| Compound | Symmetry | Method | Formation energy from the elements [eV/atom] |
|---|---|---|---|
| TlNpCl5 | C2/c | r2SCAN+rVV10 | -1.90 |
| Co$_{2}$MgS$_{4}$ | Fd$\bar{3}$m | DFT (r2SCAN) | -0.78 |